Computed values

Task: estimate the r²SCAN+rVV10 result for the reaction GaMe3 → GaMe2* + Me* (dissociative adsorption) on bare Ge(100)-p(2×2), buckled-dimer reconstruction (1.28 nm² cell) (remark: this method missed its lab check on barriers; no saddle was found; the barrier from the intact adsorbed state is unknown).
Answer: activation barrier (from the start of the path) 0.00 eV

Q: What does r²SCAN+rVV10 give for the etch step (*O)3SiCl + H2O(g) → (*O)2SiCl(OH) + *OH (H2O breaking the Si-O back bond) on α-cristobalite SiO2(101) surface with a coverage of 4.9 Cl/nm² (1.63 nm² cell) (remark: this method missed its lab check on barriers)?
A: The activation barrier (from the adsorbed state) is 1.34 eV, the transition-state energy (relative to the separated reactants) is 1.05 eV, the reverse barrier is 1.19 eV and the overall barrier (largest rise from any state to a later one) is 1.34 eV.

Q: What does HSE06-D3(BJ)//r²SCAN+rVV10 give for the etch step (*N)2(*NH)Si(OH) + HCl(g) → (*N)2(*NH)SiCl + H2O(g) (HCl replacing OH) on β-Si3N4(0001) (NH2: 6.0 nm⁻², NH: 6.0 nm⁻²) (1.50 nm² cell) (remark: r2SCAN+rVV10 missed its lab check on barriers; a higher saddle may lie on the way; a proton is already shared or passed in the adsorbed state)?
A: The activation barrier (from the adsorbed state) is 2.46 eV.

Q: What does HSE06-D3(BJ)//r²SCAN+rVV10 give for the reaction SiH2(NHtBu)2 → SiH2(NHtBu)* + NHtBu* (dissociative adsorption) on bare Si(100), with buckled dimers (p(2×2)) (1.18 nm² cell) (remark: r2SCAN+rVV10 missed its lab check on barriers; crowded by its periodic images)?
A: The activation barrier (from the adsorbed state) is 0.54 eV, the transition-state energy (relative to the separated reactants) is -1.67 eV, the reverse barrier is 1.11 eV and the overall barrier (largest rise from any state to a later one) is 0.54 eV.

Q: What does HSE06-D3(BJ)//r²SCAN+rVV10 with a ωB97M-V cluster correction give for the etch step (*Ge)(*Si)GeF2 + HF(g) + H2O(g) → (*Si)GeF3 + *GeH + H2O(g) (HF breaking the Ge-Ge back bond, with H2O as the proton's relay; once the site has reacted with 1 HF) on (2×1) Si0.5Ge0.5(100) with one hydrogen atom chemisorbed on each atom of the surface dimers (at the Ge that starts bonded to F at 1.75, F at 1.77, Si at 2.39 and Ge at 2.42 Å, whose 2.42 Å bond breaks, 1.22 nm² cell) (remark: r2SCAN+rVV10 missed its lab check on barriers; one random arrangement of the alloy)?
A: The activation barrier (from the adsorbed state) is 1.97 eV, the transition-state energy (relative to the separated reactants) is 1.08 eV and the reverse barrier (from the adsorbed products) is 1.44 eV.

Q: What does RPBE//r²SCAN+rVV10 give for the reaction O-H* + Ti(C5Me5)(OMe)3 → O-Ti(C5Me5)(OMe)2* + MeOH (first ligand exchange) on hydroxylated α-Al2O3(0001), with 15.3 bridging OH per nm² (1.37 nm² cell) (remark: r2SCAN+rVV10 missed its lab check on barriers)?
A: The activation barrier (from the adsorbed state) is 1.72 eV, the transition-state energy (relative to the separated reactants) is 2.33 eV and the overall barrier (largest rise from any state to a later one, desorption included) is 2.33 eV.